Simulation summary

At the SevenNet-0 (machine-learned potential) level, Mg4SnGeSi2N8 (P1) shows a bulk modulus B of 150 GPa. At the PET-OMat-S (machine-learned potential) level, orthorhombic ordered Zn$_{0.75}$Cd$_{0.25}$As$_{2}$ (C222) shows a bulk modulus B of 38 GPa. At the PET-MAD-S 1.6 (machine-learned potential) level, trigonal ordered Mg$_{0.25}$Cd$_{0.25}$Zn$_{0.5}$S (P3m1) shows a bulk modulus B of 65 GPa. At the DFT (PBE) level, Sc3In2N5 (C2/m) shows a bulk modulus B of 182 GPa. According to GFN1-xTB (tight binding), trigonal InGa$_{5}$P$_{6}$ (P3m1) has a bulk modulus B of 71 GPa. According to PET-OMat-S (machine-learned potential), orthorhombic ordered Ga$_{0.8}$Al$_{0.2}$Sb (Imm2) has a bulk modulus B of 47 GPa. According to DFT (PBEsol), PtPdTe4 (P21/c) has a bulk modulus B of 98 GPa. According to MACE-MPA-0 (machine-learned potential), VMo3N4 (P63/mmc) has a bulk modulus B of 378 GPa. At the MACE-MPA-0 (machine-learned potential) level, tetragonal ordered Mg$_{0.25}$Cd$_{0.25}$Zn$_{0.5}$O (I4/mmm) shows a bulk modulus B of 150 GPa. According to DFT (PBE), tetragonal ordered SnPbSe$_{0.5}$S$_{1.5}$ (P4/mmm) has a bulk modulus B of 52 GPa. At the MACE-MPA-0 (machine-learned potential) level, orthorhombic CrFeRh$_{2}$ (Pmmm) shows a bulk modulus B of 181 GPa. According to PET-MAD-S 1.6+D3(BJ) (machine-learned potential), Cd2Zn2SiGeS8 (C2/m) has a bulk modulus B of 84 GPa. According to DFT (PBEsol), monoclinic ordered Ga$_{0.25}$Al$_{0.75}$Sb$_{0.25}$As$_{0.75}$ (Pm) has a bulk modulus B of 66 GPa. According to PET-OMat-S (machine-learned potential), CdSnSb2 (R3m) has a bulk modulus B of 35 GPa. According to PET-OMat-S (machine-learned potential), orthorhombic SnPtSe$_{4}$ (Imma) has a bulk modulus B of 35 GPa. At the DFT (PBEsol) level, monoclinic ordered YTa$_{0.5}$Nb$_{0.5}$O$_{4}$ (C2) shows a bulk modulus B of 160 GPa. According to MACE-MPA-0+D3(BJ) (machine-learned potential), cubic ordered Zn$_{0.75}$Cd$_{0.25}$O (P-43m) has a bulk modulus B of 123 GPa. According to DFT (PBE), rhombohedral MgSiO$_{3}$ (R32) has a bulk modulus B of 203 GPa. Measurements on MgSiO3 (perovskite, Pnma) find a bulk modulus of 247 GPa (single crystal, K' assumed 4, DAC single-crystal XRD). At the rigid-ion Morse (force field) level, BaSrTiO4 (I4mm) shows a bulk modulus B of 107 GPa. At the MACE-MPA-0 (machine-learned potential) level, Cd2SeS (P4/mmm) shows a bulk modulus B of 64 GPa. According to PET-MAD-S 1.6+D3(BJ) (machine-learned potential), triclinic In$_{2}$Ga$_{3}$AlAs$_{5}$P (P1) has a bulk modulus B of 65 GPa. According to DFT (PBE), Hf2CN (P4/mmm) has a bulk modulus B of 256 GPa. According to PET-OMat-S (machine-learned potential), monoclinic ordered K$_{2}$NaAlAs$_{0.5}$P$_{1.5}$ (Cm) has a bulk modulus B of 23 GPa. According to optB88-vdW, SnPbGe2Se4 (P4/mmm) has a bulk modulus B of 51 GPa.